Q: What does PET-MAD give for MgOsGe2 (space group Cmcm) (temperature: 1200)?
A: The difference between the highest and lowest coefficients of linear thermal expansion along the lattice axes over 300–1200 K, from molecular dynamics with a universal machine-learning interatomic potential is 69.8 10⁻⁶/K.